| Compound | Case | Functional | Remark | lg K for complex formation at 25 °C |
|---|---|---|---|---|
| [Ru(C3H4N2)(H2O)5]^2+ + C3H4N2 <=> [Ru(C3H4N2)2(H2O)4]^2+ + H2O (aqueous) | ligand, in any protonation state: imidazole | r2SCAN-D4/SMD//B3LYP-D4 with 12 explicit outer waters | the same calculation in ωB97M-V/SMD missed its lab check; the method's mean absolute error on like measurements is 2.9 log units | 10.6 |